{"compound": "cubic Zn₃PbTe₄", "space_group": "P4̄3m, no. 215", "method": "r²SCAN+rVV10+SOC", "average volume per atom [Å^3/atom]": 32.4}
{"compound": "hexagonal Ta₃MgB₈", "space_group": "P6/mmm, no. 191", "method": "r²SCAN-L", "formation energy from the elements [eV atom⁻¹]": -0.54}
{"compound": "monoclinic In₂Cu₂S₃O", "space_group": "Cm, no. 8", "method": "DD-r²SCANH", "theoretical band-gap energy [eV]": 1.56}
{"compound": "Y2Ru3Pt", "space_group": "R-3m", "method": "DFT-PBEsol", "formation energy from the elements [eV atom⁻¹]": -0.51}
{"compound": "tetragonal ZnHg₂MgSe₄", "space_group": "P4̄2m, no. 111", "method": "DFT (LDA)", "remark": "doubtful: it includes the strain energy of another functional's geometry", "formation energy from the elements [eV atom⁻¹]": -0.56}
{"compound": "CsCl-type HfRu", "method": "DFT-r2SCAN", "largest normal-mode wavenumber at the simulation cell's Brillouin-zone center [cm-1]": 210.0, "νH": 0.279, "longitudinal sound velocity vl (polycrystalline) [km s⁻¹]": 5.083, "transverse wave speed cT in a polycrystalline solid [km s⁻¹]": 2.814, "elastic Debye temperature θD [K]": 364.5}
{"compound": "CsPb2F5", "space_group": "I4/mmm", "method": "PET-MAD-S 1.6+D3(BJ) (machine-learned potential)", "lowest zone-centre optic mode frequency (negative when imaginary) [cm-1]": 50.80}
{"compound": "monoclinic In₂CuAgSe₂Te₂", "space_group": "C2, no. 5", "method": "DFT-r2SCAN", "formation energy from the elements [eV atom⁻¹]": -0.44}
{"compound": "orthorhombic In₂Mg₂IBr₃Cl₂", "space_group": "Fmmm, no. 69", "method": "DFT-HSE06", "average volume per atom [Å^3/atom]": 29.5}
{"compound": "monoclinic ZnCd₂SeTeS", "space_group": "Cc, no. 9", "method": "PET-MAD-S 1.6 (machine-learned potential)", "bulk modulus [GPa]": 51}
{"compound": "monoclinic ZrHfS₂Se₂", "space_group": "Cm, no. 8", "system": "uniaxial strain ε = +3% along [010]", "method": "r²SCAN+D3(BJ)", "remark": "without LO-TO splitting", "maximum zone-center phonon frequency (no LO-TO splitting) [cm-1]": 302}
{"compound": "tetragonal SnIn", "space_group": "P4/mmm, no. 123", "system": "under 3 GPa", "method": "DFT-HSE06", "average volume per atom [Å^3/atom]": 25.7}
{"compound": "Ti3RuZnCd", "space_group": "I4/mmm", "method": "DFT-HSE06", "transverse wave speed cT in a polycrystalline solid [km s⁻¹]": 2.906, "elastic Debye temperature θD [K]": 383.7}
{"compound": "monoclinic Zn₂Cd₂STe₃", "space_group": "Pm, no. 6", "method": "DFT-r2SCAN", "remark": "without LO-TO splitting", "maximum zone-center phonon frequency (no LO-TO splitting) [cm-1]": 245}
{"compound": "tetragonal ZnCd₃Se₄", "space_group": "I4̄2m, no. 121", "method": "DFT-r2SCAN", "largest normal-mode wavenumber at the simulation cell's Brillouin-zone center [cm-1]": 202.0}
{"compound": "tetragonal RhIrMnW", "space_group": "I4̄m2, no. 119", "method": "PET-OMat-S (machine-learned potential)", "remark": "not the ground state", "elastic tensor component C44 [GPa]": 168.8, "νH": 0.216, "longitudinal sound velocity vl (polycrystalline) [km s⁻¹]": 4.810, "transverse wave speed cT in a polycrystalline solid [km s⁻¹]": 2.896, "elastic Debye temperature θD [K]": 393.9}